| Formula | Symmetry | System | Method | Remark | Segregation energy to the dislocation for charge state 0, sign chosen so that positive means attraction [eV] |
|---|---|---|---|---|---|
| SiC | P63mc | Ge on Si's site at the Si core of the Frank partial of vacancy type, 4H polytype, Burgers vector 1/4[0001], line along ⟨11-20⟩, fault plane (0001), lowest core structure found, one defect per 12.3 Å of line | DFT-r2SCAN | this method missed its lab check in Si | 0.41 |